DFT results

## m-Hf₀.₅Zr₀.₅O₂ (110) slab in vacuum (P21/c, 8 cation layers), alternating Hf and Zr planes, 3 HF adsorbed per 38 Å² cell on each surface
PBEsol on r2SCAN+rVV10 geometries results
remark: not checked against measurements; sensitive to the arrangement of H
magnitude of the vacuum potential step across the slab: 0.11 eV

## freestanding HfO₂ membrane with (010) faces and 6 cation layers, derived from the centrosymmetric Pbcn polymorph, indexed with a = 4.9 Å, b = 5.7 Å, c = 5.2 Å, coverage of 1 H₂O per 25 Å² on each surface
HSE06 on r2SCAN+rVV10 geometries results
remark: not checked against measurements; it may have no barrier to the lower form; sensitive to the arrangement of H; only metastable
magnitude of the vacuum potential step across the slab: 0.00 eV
ionization energy shift with respect to the bare film (referenced to the bulk band edge, average of both faces): -0.56 eV